First-principles data

Compound; Symmetry; Method; Remark; Mean high-frequency relative permittivity; Directionally averaged long-wavelength refractive index
defect chalcopyrite HgGa₂Se₄; I-4; GGA-PBEsol; doubtful; 9.049; 3.008